First-principles data

Calculations on a neutral Al vacancy in Sr3Al3Ge2SbO14 [P321] with r²SCAN yield a ΔM_tot per vacancy of 1 μ_B.
With r2SCAN+U, we obtain for a neutral vanadium vacancy (Vac(V)) in Magnéli phase V₆O₁₁ a ΔM_tot per vacancy of -5 μ_B.
Calculations on a neutral Ga vacancy in Bi3Ga5O12 [Ia-3d] with r²SCAN yield a ΔM_tot per vacancy of 1 μ_B.
With r2SCAN+rVV10, we obtain for a neutral Sb vacancy (VSb) in YSb₃S₆ [P2₁/m, #11] a ΔM_tot per vacancy of 0.00 μ_B.
Calculations on a neutral N vacancy (VN) in LaNbN₂ [P6₃/mmc, #194] with r²SCAN yield a ΔM_tot per vacancy of 0.00 μ_B.
Calculations on a neutral Te vacancy in GeSiTe3 [P-31m] with r²SCAN yield a ΔM_tot per vacancy of 0.00 μ_B.
Calculations on a neutral Ge vacancy (VGe) in MnGe₂Se₄ [Cc, #9] with r²SCAN yield a ΔM_tot per vacancy of 0.15 μ_B.
With r²SCAN, we obtain for a neutral O vacancy (VO) in PbTiTeO₆ [P312, #149] a ΔM_tot per vacancy of 0.00 μ_B.
With r²SCAN, we obtain for a neutral Pd vacancy in SrPd2Ag3 [P6/mmm] a ΔM_tot per vacancy of 0.00 μ_B.
With r²SCAN, we obtain for a neutral N vacancy (VN) in Hf₃BN₂ [Immm, #71] a ΔM_tot per vacancy of 0.00 μ_B.
With r²SCAN, we obtain for a neutral N vacancy (VN) in Sr₂GeN₂ [Cmce, #64] a ΔM_tot per vacancy of 0.00 μ_B.
Calculations on a neutral In vacancy in In4As3S [I-42m] with r2SCAN+rVV10 yield a ΔM_tot per vacancy of 0.00 μ_B.